{"formula": "model 2 of the a-SiO2/a-InGaZnO4 interface with a nearby oxygen vacancy", "case": "within non-crystalline InGaZnO4, 0.5 Å from interface no. 2", "xc": "HISS", "remark": "one site in one model; one charge is only metastable; the glass itself may hold the carrier; the defect moves or rebonds away from this site; a lower structure may be missing; the same calculation in HSE06 missed its lab check", "+2/0 CTL referenced to the VBM of amorphous InGaZnO4 [eV]": 3.68}